Computed values

trigonal F₆GeLiTl (space group P312, No. 149)
functional: GGA-PBEsol
static permittivity: 8.1

monoclinic BiLi₂SbSe₄ (space group P2/m, No. 10)
functional: GGA-PBEsol
remark: doubtful
static permittivity: 110.8

rhombohedral CdIn₄P₄Se (space group R3m, No. 160)
functional: r²SCAN
remark: doubtful
static permittivity: 12.4

tetragonal AlBGa₂N₄ (space group P4̄2m, No. 111)
functional: GGA-PBEsol
static permittivity: 10.3

Na2Pt2P2S7O (space group Cm)
functional: GGA-PBEsol
static permittivity: 9.6

orthorhombic barium peroxide (BaO₂) (space group Cmcm, No. 63), ε_[010] = -1.2%, uniaxial
functional: GAM
remark: doubtful: it relaxed to a cell whose proportions differ from the given one's by over 8%
static permittivity: 8.7
measured: unstrained BaO2 (C11, I4/mmm): static permittivity 10.7 (at 2 MHz)

cubic ordered Li₃Sb₀.₇₅As₀.₂₅ (space group Pm3̄m, No. 221)
functional: GGA-PBEsol
remark: doubtful
static permittivity: 24.0

ZrSiC2 (space group P63mc)
functional: GGA-PBEsol
remark: doubtful
static permittivity: 23.2

anticotunnite lithium sulfide
functional: r²SCAN+D3(BJ)
static permittivity: 12.4

K2LiAlH6 (space group Fm-3m), at 3 GPa
functional: DFT-LDA
static permittivity: 7.7

YAgS2 (space group P2/m)
functional: GGA-PBEsol
static permittivity: 14.7

tetragonal CaO₂Zn (space group P4̄m2, No. 115)
functional: GGA-PBEsol
static permittivity: 11.2